compound  space group  theory  stiffness matrix element C44 [GPa]  maximum zone-centre vibrational frequency of the computational cell [1/cm]  Poisson's ratio (Voigt–Reuss–Hill average)  aggregate compressional wave velocity VP [km/s]  transverse acoustic velocity vT in polycrystalline form [km/s]  Debye characteristic temperature from elastic data [K]
Cl6FrPt  R-3m  PET-MAD-S 1.6 (machine-learned potential)  1.75  345.5  0.419  2.339  0.872  95.42